Calculated properties

Compound & Space group & Method & Remark & Highest magnetic moment on any atom [Bohr magnetons] & Magnetisation μ$_{0M}$ [T] & min(E$_{non}$-FM) − E$_{FM}$ [meV per magnetic atom] \\
\hline
MnO$_{6}$SrW & P6$_{3}$22 & r²SCAN+U & the magnetic order is undecided & 2.62 & 0.00 & 0.0 \\